Computed values

According to PBEsol on HSE06 geometries, a nitrogen atom occupying an oxygen lattice site adjacent to a zinc atom occupying an indium lattice site (N_O–Zn_In) in bixbyite indium oxide (charge +1, spin 1/2, on the In site with 6 O at a mean 2.19 Å, about C1 symmetry, nucleus: In with 5 O at 2.12 to 2.24 Å and 1 N at 2.29 Å, 2.29 Å from the atom with the most spin) (remark: the isotropic part lacks core polarization) has an isotropic ¹¹⁵In hyperfine coupling a of -96.3 MHz and an axial ¹¹⁵In hyperfine coupling b (A∥ = a + 2b) of 3.43 MHz.